crystal & system & theory & remark & vacuum level shift ΔE$_{vac}$ on coating, excluding band bending [eV] \\
\hline
α-quartz SiO2(10-10) with 7.6 vicinal silanols per nm² & ordered monolayer of the silanetriol C12H28O3Si (O-H* + R-Si(OH)3 → O-Si(OH)2R* + H2O, R = dodecyl), 3.82 molecules per nm², 1 per cell & BEEF-vdW on rev-vdW-DF2 geometries & this kind of calculation missed its lab check; such changes were mostly too negative; the silanes aren't cross-linked & -0.21 \\